| compound | symmetry | system | method | remark | result |
|---|---|---|---|---|---|
| Ta2NbS6 | P-31m | on the lattice of Ta2CrS6 | rev-vdW-DF2 | - | density of states within about 0.2 eV of the Fermi energy 0.513 states/eV per atom |
| In₂Te | Fmm2, no. 42 | - | PBEsol | - | density of states within about 0.2 eV of the Fermi energy 0.374 states/eV per atom; mean carrier speed at the Fermi energy 7.703 10⁵ m/s |
| LaPd4Zn | F-43m | - | SCAN | - | density of states within about 0.2 eV of the Fermi energy 0.382 states/eV per atom |
| TiC (titanium carbide) | P6₃/mmc, no. 194 | pressurized to 4 GPa | SCAN | - | density of states within about 0.2 eV of the Fermi energy 0.237 states/eV per atom; mean carrier speed at the Fermi energy 4.491 10⁵ m/s |
| Mg2ScIn3 | Cmmm | - | PBEsol | - | density of states within about 0.2 eV of the Fermi energy 0.455 states/eV per atom |
| rutile-type ruthenium dioxide | - | under biaxial strain of -0.5% in the (110) plane | AM05 | - | density of states within about 0.2 eV of the Fermi energy 0.604 states/eV per atom; strain energy E_s 1.290 meV atom⁻¹; average in-plane stress (tensile positive) -3.614 GPa |
| HfZrNbN3 | P3m1 | on the lattice of HfTiNbN3 | WC | - | density of states within about 0.2 eV of the Fermi energy 0.315 states/eV per atom |
| VNiGe | P6̄m2, no. 187 | - | LDA | - | density of states within about 0.2 eV of the Fermi energy 1.052 states/eV per atom; mean carrier speed at the Fermi energy 1.837 10⁵ m/s |
| Hf₂TiTe₆ | C2/m, no. 12 | +2% biaxial (100) strain at constant perpendicular cell length | r2SCAN+D3(BJ) | - | density of states within about 0.2 eV of the Fermi energy 0.255 states/eV per atom; strain energy E_s 4.345 meV atom⁻¹; average in-plane stress (tensile positive) 1.163 GPa |
| Co2Pd3Fe4 | C2/m | - | PBEsol | - | density of states within about 0.2 eV of the Fermi energy 0.943 states/eV per atom; spin polarization around the Fermi energy -67.31 %; maximum atom-resolved spin moment 2.770 μB |
| Co₄Pt₅In | P4/mmm, no. 123 | - | LDA | - | density of states within about 0.2 eV of the Fermi energy 1.168 states/eV per atom; spin polarization around the Fermi energy -58.20 %; maximum atom-resolved spin moment 1.775 μB |
| V₂CoGa | Immm, no. 71 | +2.25% shear, axes [001] and [010] | r2SCAN | - | density of states within about 0.2 eV of the Fermi energy 0.914 states/eV per atom; mean carrier speed at the Fermi energy 2.553 10⁵ m/s; strain energy E_s 1.856 meV atom⁻¹; shear stress τ 2.133 GPa |
| ScPdGa | P6̄2m, no. 189 | - | r2SCAN | - | density of states within about 0.2 eV of the Fermi energy 0.568 states/eV per atom |
| Hf₄WN₄ | I4/m, no. 87 | - | r2SCAN | - | density of states within about 0.2 eV of the Fermi energy 0.154 states/eV per atom |
| LaCuCoP₂ | I4̄m2, no. 119 | - | mBEEF | doubtful: it relaxed to a cell whose proportions differ from the given one's by over 8% | density of states within about 0.2 eV of the Fermi energy 0.604 states/eV per atom |
| TaPt₂Se₃Te₃ | Cm, no. 8 | pressurized to 8 GPa | HSE06+D3(BJ) | - | density of states within about 0.2 eV of the Fermi energy 0.392 states/eV per atom |